Simulation summary

Compound, Theory, Remark, Γex per path for adatom exchange with a surface atom at 25 °C [s⁻¹], Γex per path for adatom exchange with a surface atom at 100 °C [s⁻¹], Γex per path for adatom exchange with a surface atom at 250 °C [s⁻¹], Γex per path for adatom exchange with a surface atom at 400 °C [s⁻¹]
a single Ta adatom on Cu(100) under 3% of biaxial compression, transition-state theory on RPBE with r2SCAN+rVV10's prefactor, "not checked against measurements; functionals disagree on its spin; the prefactor is assumed, and may be tenfold off", 12000, 590000, 4.7e+07, 5.4e+08